DFT results

According to r2SCAN+U, CaNiIn2O5 in C2/m has a maximum magnetic moment on an individual atom of 1.67 μ_B, a magnetic polarization J of 0.00 T and an energy by which FM order is favored over the best competing order of -70 meV per magnetic atom.